DFT results

β-Si3N4(0001) with 6.0 NH2 and 6.0 NH per nm², etch step (*N)2(*NH)Si(SH) + HCl(g) → (*N)2(*NH)SiCl + H2S(g) (HCl replacing SH), 1.50 nm² cell by HSE06-D3(BJ)//r2SCAN+rVV10 (remark: the saddle may be that of another motion) => computed thin-slab bandgap (transition state, surface states included) 3.64 eV
OH-terminated SiO$_2$(101) (α-cristobalite, single silanols, 4.9 OH nm⁻²), etch step (*NH)2(*O)SiF + HF(g) + NH3(g) → (*NH)2SiF2 + *OH + NH3(g) (HF breaking the Si-O back bond, with NH3 as the proton's relay; NH in place of two of the site's O neighbours), periodic slab with a lateral area of 1.63 nm² by HSE06-D3(BJ)//r2SCAN+rVV10 (remark: the saddle covers only a later part of the step) => computed thin-slab bandgap (transition state, surface states included) 6.09 eV